Simulation summary

- bare bixbyite In2O3(111), recoil ejection of In from the surface, kick along the outward normal to the In atom, which has 5 In-O bonds to the surface and lies 0.87 Å below the highest atom, 1.78 nm² cell at 0 K, one trajectory after a recoil of 15.89 eV: r²SCAN molecular dynamics site-projected magnetic moment of the In (atomic spheres) at 10.04 fs 0.00 μB, site-projected magnetic moment of the In (atomic spheres) at 21.08 fs 0.00 μB, site-projected magnetic moment of the In (atomic spheres) at 33.02 fs 0.00 μB, site-projected magnetic moment of the In (atomic spheres) at 44.04 fs 0.17 μB, site-projected magnetic moment of the In (atomic spheres) at 58.98 fs 0.17 μB, site-projected magnetic moment of the In (atomic spheres) at 72.82 fs 0.00 μB
- bare Ru(10-10), ordered monolayer of the carboxylic acid C5H10O2 (R-COOH → RCOO* + ½ H2, R = butyl): rev-vdW-DF2 (remark: this kind of calculation missed its lab check) surface coverage giving the lowest energy per molecule, out of 3.49 and 4.36 4.36 molecules/nm²
- gas-phase ion-pair formation e⁻ + Hf(iPr)Cl3 → Hf(iPr)Cl2⁺ (rearranged) + Cl⁻ + e⁻: CCSD(T)//ωB97X-D3(BJ) (remark: not checked against measurements) thermodynamic energy threshold E$_{thr}$ at 0 K 8.51 eV
- Al(CH<sub>3</sub>CH(CH<sub>2</sub>)CH<sub>3</sub>)2(Cp)* → Al(CH<sub>3</sub>CH(CH<sub>2</sub>)CH<sub>3</sub>)2* + (Cp)* on the Al/Ru-terminated RuAl(110) surface: optB88-vdW//rev-vdW-DF2 (remark: this method puts whole depositions too far uphill; an adsorbate's ring lies on the surface, and has nearly left its metal) ΔE$_{rxn}$ (species adsorbed separately) -0.24 eV
- gaseous NbF5(PMe3), name: pentafluoro(trimethylphosphine)niobium: binary-encounter-Bethe (BEB) theory on Hartree-Fock orbitals with an ωB97M-V threshold (remark: not checked against measurements) maximum total ionisation cross section by electron impact 18.3 Å², electron energy E$_{max}$ at peak ionization cross section 96 eV
- pristine CoSi$_2$(111) terminated by a complete Si–Co–Si triple layer, C atom (bonded to 3 H and N; one of 2 alike) of intact adsorbed SiH3(NMe2), coverage 0.91 per nm²: r²SCAN+rVV10 (remark: at best metastable, as a reacted form is lower) length of the C–H bond 1.09 Å, length of the C–N bond 1.50 Å, height above the topmost non-hydrogen atom of the adsorbate-free surface 2.6 Å
- gaseous MoCl2(NCMe)2⁻, doublet, rearranged, anion of: bis(acetonitrile)dichloromolybdenum: ωB97X-D3(BJ) net Hirshfeld charge on the Mo atom 0.55 e, net charge on each Cl atom from Hirshfeld population analysis -0.35 e, Mo Hirshfeld spin population 0.81, Hirshfeld spin population per Cl atom 0.07
- monoclinic Bi1 Sb1 Te3 (#10), interstitial Ru atom, an ordered alloy: HSE06 (remark: an unsure finite-size correction; a lower state may be missing; spin-orbit coupling matters here, and is left out; a less sure level; less sure for a partly filled d or f shell; a charge may not be stable; this method missed its lab check) (+2/+1) CTL above the VBM 0.40 eV, (+2/+1) CTL below the CBM 0.24 eV, (+1/0) CTL above the VBM 0.46 eV, (+1/0) CTL below the CBM 0.18 eV, (0/−2) CTL above the VBM 0.50 eV, (0/−2) CTL below the CBM 0.14 eV